Computed values

Cd at the Al position (CdAl) in LaYAlGaO$_{6}$ (space group R3) (1 in 4) was studied in r2SCAN, where its total magnetization of the cell equals 1 μB and its largest single-site spin moment (m$_{max}$) equals 0.085 μB.